DFT results

scalar-relativistic LDA gives the Mn + I system (two neutral atoms in free space) (lowest electronic state found, relative to the separated-atom limit) (remark: not checked against measurements) a pair potential V(r) at r = 1.3 Å of 44.63 eV, a pair potential V(r) at r = 1.4 Å of 28.33 eV, a pair potential V(r) at r = 1.5 Å of 17.34 eV, a pair potential V(r) at r = 1.6 Å of 10.04 eV, a pair potential V(r) at r = 1.8 Å of 1.962 eV and a pair potential V(r) at r = 2 Å of -1.471 eV.

ωB97M-V//ωB97X-D3(BJ) predicts that InH2⁻ formation by electron attachment to gas-phase InH2Br with loss of a neutral bromine atom (remark: not checked against measurements) has a thermochemical threshold at 0 K of 2.26 eV.

HSE predicts that hexagonal CaGa2 in P63/mmc (r2SCAN-relaxed structure) has a resistivity–mean free path product for transport along a, constant-λ approximation of 69.1 ×10⁻¹⁶ Ω m², a (ρ₀λ)_c, constant mean free path of 139 ×10⁻¹⁶ Ω m² and a ρλ product (constant mean free path, from the direction-averaged conductivity) of 83.0 ×10⁻¹⁶ Ω m².

r²SCAN predicts that an H on metal at an O vacancy holding one H (charge +1) in amorphous In-Ga-Zn oxide (In:Ga:Zn = 1:2:1) (remark: such values missed their lab check, which had only other elements; a learned potential made the glass; some sites include a lasting rearrangement of the glass) has an average absolute value of C_Q(²H) across 12 sites of 0.067 MHz, a lowest absolute value of C_Q(²H) across 12 sites of 0.044 MHz, an unsigned quadrupolar coupling C_Q of the ²H nucleus, greatest value among 12 sites of 0.089 MHz and a ²H C_Q magnitude std. dev. (1σ, 12 sites) of 0.015 MHz.

DD-PBE0 on HSE06 geometries predicts that a complex of Sn replacing Ga and a vacancy on the Ga sublattice in monoclinic InGaZnO4 (indium gallium zinc oxide) in P2/m (Ga and Zn ordered in rows, charge -1, spin 1/2, about C1 symmetry, nucleus: Sn with 5 O at 1.94 to 2.06 Å, part of the defect, 4.01 Å from the atom with the most spin) (remark: this charge is never the stable one; the isotropic part lacks core polarization) has an isotropic ¹¹⁹Sn hyperfine coupling constant A_iso of 3.58 MHz and a ¹¹⁹Sn dipolar hyperfine coupling T (A∥ = a_iso + 2T) of 0.37 MHz.

r2SCAN on r2SCAN+rVV10 geometries gives a freestanding (100) film of cubic-phase CeO2 (fluorite, space group Fm-3m) with a thickness of 6 cation layers (after adsorption of 2 H2O per 29 Å² on each of the two surfaces) (remark: the same calculation in r2SCAN+rVV10 missed its lab check) a γ_surf (mean of both faces, relative to the crystal and free H2O at 0 K) of -0.04 J m⁻² and an E_ads per H2O on the clean slab (negative if exothermic) of -1.580 eV.

r2SCAN+rVV10 gives a rearranged bare (010)-oriented beta-Ga2O3 surface after adsorbing 20.4 × 10¹⁴ H atoms/cm² (cell area 1.37 nm²) (remark: a rebuilt layer, which a real surface needn't reach) a pre-modification mean Bader charge of surface O that becomes bonded to 1 added H of -1.30 e, a final-state mean Bader charge of surface oxygen bonded to 1 added H of -1.29 e, a mean O–Ga back-bond length before modification, for back bonds that stay intact, surface O bonded to 1 of the added H of 1.957 Å and a mean bond distance from surface O carrying 1 added H to its back-bonded Ga neighbours, intact bonds, after modification of 1.961 Å.

B3LYP-D4/C-PCM predicts that the third intermediate in the aqueous cleavage of the Si-O bond of Si(CH2SiH3)(OH)2-OSiH3 (a cluster model of a low-k film or a silane's monolayer) by HF with H3O⁺ (3 further explicit waters, etchant at 1 mol/L, its parts already together, associative path; at this point: adduct) has a Si-O bond distance (bond to the leaving group) of 1.930 Å, an interatomic distance between Si and F in the new bond of 1.686 Å and a ∠(new bond, bond to LG) of 172 deg.

scalar-relativistic r2SCAN gives an isolated pair of neutral Cd and Xe atoms (lowest electronic state found, classical scattering by the repulsive part of the potential, Cd striking Xe at rest, by laboratory energy) (remark: not checked against measurements) a cross-section for nuclear stopping at an energy of 186 eV of 525 eV Å², a cross-section for nuclear stopping at an energy of 557 eV of 1010 eV Å², a cross-section for nuclear stopping at an energy of 1856 eV of 1920 eV Å² and a cross-section for nuclear stopping at an energy of 5569 eV of 3090 eV Å².

LAK gives orthorhombic Ca3Rh8B6 in Fmmm (crystal structure from r²SCAN, cell edges a, b, c in order of increasing length) a Fermi velocity averaged over the Fermi surface of 4.93 ×10⁵ m/s.

scalar-relativistic r2SCAN gives the H + Te system (two neutral atoms in free space) (lowest-energy state found, zero impact parameter, as a function of c.m. collision energy) (remark: not checked against measurements) a minimum approach distance at an energy of 1000 eV of 0.2062 Å and a minimum approach distance at an energy of 3000 eV of 0.1101 Å.

PBEsol ΔSCF on r2SCAN+rVV10 geometries predicts that a surface Ni atom (bonded to H and 4 Si, and to Si of the adsorbate; 0.2 Å above the adsorbate-free surface's top heavy atom) beside intact adsorbed SiH3 on bare NiSi(010), in the setting Pnma, whose b is the shortest axis (coverage 0.89 per nm²) (remark: its lab check passed, but had no case like this; the thin slab distorts; the surface is metastable, as it has a lower form; at best metastable, as a reacted form is lower) has a ΔEB(Ni 2p3/2) relative to the substrate line of -0.49 eV.

ωB97M-V//r2SCAN+rVV10 gives the reaction Al(CH3)3(g) + H* → Al(CH3)2* + CH4(g) (exchange with a surface group; the molecule's C atom bonds to the surface group's H atom, and the rest of the molecule stays on the surface) at a surface Al atom on H-terminated AlN(0001) (0.75 ML H coverage, 1.00 nm² surface cell) (remark: not checked against measurements; other bonds change too) an energy change on going from the separated reactants to the separated products of -1.81 eV, an energy of reaction from isolated reactants to adsorbed products, before any product desorbs of -1.96 eV and an energy cost of desorbing the gaseous product from the surface of 0.14 eV.

RPBE predicts that the bcc W(110) / 7 Si atoms per nm² / bcc W(110) junction (listed from the bottom up, close-packed rows parallel) (remark: the same calculation in r2SCAN missed its lab check; an idealized interface; the parted faces rebuild; a lower structure may exist) has a lowest work of separation over all cuts of 4.63 J m⁻².

r2SCAN+rVV10 gives the reaction O-[C3H9Si]* + AlCl3 → O-AlCl2* + [C3H9Si]Cl at a full inhibitor layer of (dimethylamino)trimethylsilane (bound by SiMe3(NMe2) + H* → SiC3H9* + C2H7N; 0.7 per nm²) on methylated a-SiO2 slab modeling SiOCH, bearing 2.8 Si-CH3 groups and 1.4 OH groups per nm² (supercell area of 1.45 nm²) (remark: one patch of a glass that a learned potential made; the slab may have a lower form) a Si–Cl distance between the reacting atoms in the transition state of 2.61 Å, an Al–O distance between the reacting atoms in the transition state of 1.80 Å, a Si–O distance between the reacting atoms in the transition state of 2.34 Å and an Al–Cl distance between the reacting atoms in the transition state of 2.17 Å.

r2SCAN+rVV10 gives wurtzite GaN with Zn on 2.08% of the cation sites and O on 2.08% of the anion sites (zero stress, one Ga47ZnN47O special quasirandom structure (SQS), single-domain) a clamped-ion piezoelectric stress constant e33 of -0.86 C/m2, an ion-relaxation contribution to e33 of 1.66 C/m2 and a clamped-ion elastic constant C33 of 462 GPa.

rev-vdW-DF2 on r2SCAN+rVV10 geometries predicts that one S atom on unsupported monolayer graphene containing a six-atom ring vacancy with substitutional O at its 6 edge sites (remark: r2SCAN+rVV10 missed the one such barrier measured; assumes that the spin changes freely; partly strain, at r2SCAN+rVV10's lattice constant) has an energy barrier from its landing spot through the sheet to the opposite side of 1.96 eV.

r²SCAN predicts that a vacancy on the Si sublattice in sinoite (disilicon dinitride oxide) (total magnetic moment 0 μB for q = 0 and 1 μB for q = -1, metastable configuration at q = 0) (remark: a lower electronic state was found; one charge is never the lowest (negative U); the carrier changes its orbital on the way; such barriers missed their lab check, and real ones can be far lower) has a Marcus barrier for hole capture in charge state -1 of 0.01 eV.

r2SCAN-D4//ωB97X-D3(BJ) predicts that the gas-phase electron-impact dissociative ionization e + BF3(OH2) → BF3⁺ + H2O + 2e (remark: not checked against measurements) has a thermochemical threshold at 0 K of 15.16 eV.

r2SCAN on r2SCAN+rVV10 geometries gives tetragonal Pb0.500Sr0.500TiO3 with a 180° domain wall parallel to (100) (a random 180-site arrangement, no configurational averaging) (remark: not checked against measurements) a domain wall energy of 45 mJ/m².

scalar-relativistic CCSD(T) predicts that the Se + Ba system (two neutral atoms in free space) (lowest electronic state found, relative to the separated-atom limit) (remark: not checked against measurements) has a pair potential V(r) at r = 0.7 Å of 926.4 eV, a pair potential V(r) at r = 0.8 Å of 561.4 eV, a pair potential V(r) at r = 0.9 Å of 354.0 eV, a pair potential V(r) at r = 1 Å of 233.5 eV, a pair potential V(r) at r = 1.1 Å of 158.6 eV and a pair potential V(r) at r = 1.2 Å of 109.2 eV.

transition-state theory on r2SCAN+rVV10 gives the reaction Mo(NtBu)2(NMe2)2 → C12H29MoN4* + H* (by C-H scission; Mo(NtBu)2(NMe2)2 = bis(tert-butylimido)bis(dimethylamido)molybdenum) on bare Pt(111) surface (1.07 nm² surface unit cell, gas-phase pressure of 10 Pa) (remark: this method missed its lab check on sticking probabilities; its electronic state is in doubt; with estimated vibrations) an Arrhenius activation energy at 250 °C, relative to the adsorbed state of 0.57 eV, a log10 of the first-order pre-exponential factor for reaction of the adsorbed species in s⁻¹ at 250 °C of 13.0, a base-10 logarithm of the unimolecular rate constant from the adsorbed state in s⁻¹ at 250 °C of 7.5, a log10 of the back-reaction rate constant in s⁻¹ at 250 °C of 1.6 and a log10 of the reaction probability at 250 °C of 0.0.

PBEsol (partly with r2SCAN force constants) + T-matrix gives Cd replacing Si in 3C-carborundum (net charge -2 e) (remark: not checked against measurements; the defect's scattering is probably a little low; a weak resonance can come from the cell's size; from a small supercell, whose images affect the defect strongly) a resonance frequency for phonon scattering of 3.9 THz.

ωB97M-V//ωB97X-D3(BJ) predicts that the gas-phase dissociation Hf(NH2)(NMe2)3 → Hf(NMe2)3 + NH2 (remark: not checked against measurements) has a bond dissociation energy D_0 of 4.68 eV.